Simulation summary

4H-SiC, Si_C–Sc_Si center, 4H polytype, charge 0, spin 1/2, on the quasi-cubic site of C and the quasi-cubic site of Si, about C3v symmetry, nucleus: Si with 4 C at 1.88 to 1.96 Å, 6.77 Å from the atom with the most spin by HSE06 hybrid DFT (remark: the isotropic part lacks core polarization) -> ²⁹Si A-tensor principal component of least magnitude -9.57 MHz, intermediate-magnitude principal value of the ²⁹Si hyperfine tensor -9.57 MHz, silicon-29 hyperfine interaction along the principal axis of strongest coupling -13.4 MHz
OH-terminated β-Ga2O3(010) with 5.8 terminal OH/nm² plus 5.8 bridging OH/nm², reaction O-InCl2* + H2O → O-InCl(OH)* + HCl (co-reactant's ligand exchange; following O-H* + InCl3 → O-InCl2* + HCl; the grafted In is bonded to one O and two OH of the surface), 1.37 nm² cell by rev-vdW-DF2//r2SCAN+rVV10 (remark: r2SCAN+rVV10 missed its lab check on barriers; the barrier may be largely the molecule's release from another site) -> activation energy from the adsorbed state 1.01 eV, transition state energy with respect to the isolated reactants 0.27 eV, reverse activation barrier measured from the adsorbed final state 0.24 eV, overall reaction barrier, maximum energy rise from any state to a subsequent state, including product desorption 1.12 eV